DFT results

| formula | space group | system | theory | result | measured |
|---|---|---|---|---|---|
| In3SbSe2 | #139 | - | r2SCAN+rVV10 | formation energy -0.4 eV/atom | - |
| Ta3WNi4B4 | Pm | - | r2SCAN meta-GGA | bulk modulus 301 GPa | - |
| ZrN | P63/mmc | - | r2SCAN meta-GGA | shear modulus 158 GPa; Young's modulus 394 GPa | ZrN (NaCl type, Fm-3m): shear modulus 159 GPa; ZrN (fcc, Fm-3m): Young's modulus 510 GPa |
| rhombohedral tricalcium silicate | - | (11-20) surface | r2SCAN meta-GGA | surface energy 1.4 J/m2 | - |
| AgAuGeSe3 | #9 | temperature: 600, bands: hse06, carriers: electrons, doping: 19 | r2SCAN's bands fitted to HSE06's (with spin-orbit coupling) | band gap of the bands used, in HSE06 with spin-orbit coupling 1.88 eV | - |
| Rb2PbF6 | P-3m1 | - | r2SCAN0, of the electrons alone, at long wavelengths | birefringence 0.020; refractive index 1.460 | - |
| Ta9WRe3Ru2 | I4mm | - | Meep, on r2SCAN | wire-grid extinction ratio at 248 nm 36.0 dB; wire-grid transmittance at 248 nm 47 % | - |
| ScSbO4 | Pnc2 | - | r2SCAN, at 300 K with vibrations | volume at 300 K with vibrations by r2SCAN 11.70 Å³ per atom | - |
| VBO4 | #13 | - | harmonic phonons in HSE06 (as a correction to r2SCAN's) | mean phonon frequency by HSE06 541 cm⁻¹; zero-point energy by HSE06 100.7 meV per atom; lowest phonon among the waves that double the cell (negative if imaginary) by HSE06 43 cm⁻¹; top of the phonon spectrum by HSE06 1194 cm⁻¹; mean force constant of V by HSE06 879 N/m; mean frequency of V's vibrations by HSE06 447 cm⁻¹ | - |
| Cr2Ti2O7 | #2 | - | HSEsol | electronic permittivity 5.34; lowest optical vibration at Γ 160 cm⁻¹; highest vibration at Γ, with the longitudinal shift 903 cm⁻¹; static birefringence 1.13; lowest polar vibration 179 cm⁻¹ | - |
| CaHf3S6 | C2/m | - | DFT (PBEsol) | bulk modulus 53 GPa | - |
| Mg2CdSb6 | #98 | - | r2SCAN+rVV10 | volume 31 Å³/atom | - |
| Nd7Cu8O16 | I4/mmm | - | r2SCAN meta-GGA | bulk modulus 143 GPa | - |
| HfGeBr4Cl2 | #1 | (001) surface | r2SCAN meta-GGA | surface energy 0.0 J/m2 | - |
| LiPdCrO4 | #91 | - | r2SCAN+U | volume 11 Å³/atom | - |
| Ag2Pb2Te2Se | #166 | - | r2SCAN+rVV10 | bulk modulus 52 GPa | - |